Q: What does DFT-r2SCAN give for N at the [1-10]-tilt Σ11 (113) symmetric grain boundary in fcc Cu (at interstitial sites, 4.72 atoms nm⁻² of solute)?
A: The shortest N–Cu interatomic distance is 1.95 angstrom, the q_Bader(N solute) is -1.22 e and the solute-induced expansion normal to the boundary (relative to the clean boundary) is 0.16 angstrom.